Simulation summary

Na2InAlSe4 [I-4] was studied in AM05, where its formation energy from the elements equals -0.88 eV per atom. Ru2Co3PtAl6 [P4/mmm] was studied in BLYP (remark: doubtful: it includes the strain energy of another functional's geometry), where its formation energy from the elements equals -0.66 eV per atom. Within SevenNet-l3i5 (machine-learned potential), Ca2GaTaO6 [I4/m] is found to have a formation energy from the elements of -2.74 eV per atom. Within SG4, Ti3Ru2Cu [P4/mmm] is found to have a formation energy from the elements of -0.50 eV per atom.